* C solute at the Σ5(310)[001] STGB in fcc Au, lowest-energy site, one solute atom per 0.54 nm²: r²SCAN shortest C-Au distance from the solute 2.03 Å, Bader charge of the C solute -0.34 e, Voronoi volume of the C solute 13.3 Å³